Calculated properties

Task: estimate the MVS result for rhombohedral Sc3MnN (space group No. 167).
Answer: density of states N(E) averaged over approximately EF ± 0.4 eV 0.650 states/eV per atom, spin polarization near the Fermi level -42.83 % and maximum spin magnetic moment on a single atom 4.117 μB

Q: What does HISS give for the (10-10) facet of trigonal Cs2SrMnBr6 (space group No. 164) (6.7-Å-thick slab)?
A: The net spin moment is 0.50 Bohr magnetons per atom.

Q: What does HSE06 hybrid DFT give for the (110) surface of InGaAlP3 (space group Cmc21) (7.7 Å film)?
A: The calculated electronic band gap is 2.54 eV.

Task: estimate the HSE06 hybrid DFT result for the (001) surface of Au4Si (space group C2221) (7.8 Å film) (remark: doubtful: it includes the strain energy of another functional's geometry).
Answer: surface formation energy 0.88 J/m2

Q: What does r2SCAN meta-GGA give for the (100) facet of monoclinic PtPdZn4 (space group No. 12) (8.1-Å-thick slab)?
A: The average nearest-neighbor distance ⟨dNN⟩ is 2.616 Å, the distance between the top and bottom atomic planes of the slab is 6.561 Å and the minimum atomic pair distance r_min is 2.607 Å.

Q: What does r²SCAN+D3(BJ)-ATM give for the (11-20) surface of Y2LuScO6 (space group P-6m2) (3.6 Å film)?
A: The electron affinity (EA) is 1.82 eV.

Q: What does MS2 give for Bi incorporated on the P sublattice in chalcopyrite magnesium germanium phosphide (12.5% Bi-doped)?
A: The calculated max. energy gap near EF is 1.339 eV and the calculated highest occupied to lowest unoccupied eigenvalue gap is 1.339 eV.
In the lab, undoped MgGeP2 (sphalerite, F-43m) shows a band gap of 2.0 eV.

Task: estimate the r²SCAN+rVV10+SOC result for the (010) facet of monoclinic Sc6As5Se (space group No. 12) (5.7-Å-thick slab).
Answer: density of states N(E) averaged over approximately EF ± 0.2 eV 0.464 states/eV per atom